Calculations on Sr2TiMnO6 (P4/mmm) with DFT-LDA (remark: not the ground state; doubtful) yield a N(E) within ~0.4 eV of E_F of 0.139 states/eV per atom and a spin polarization near E_F of 72.34 %.